DFT results

HgFe₄Sb₁₂ in Im-3 | r2SCAN | largest atomic moment: 1.82 μB | magnetisation: 0.00 T | size of the spin polarisation at Fermi level: 0.0 % | lead of parallel spins over the best other order: -52 meV per magnetic atom
InFe₂CuTe₄ in I-42m | r2SCAN | largest atomic moment: 3.28 μB | magnetisation: 0.00 T | lead of parallel spins over the best other order: -157 meV per magnetic atom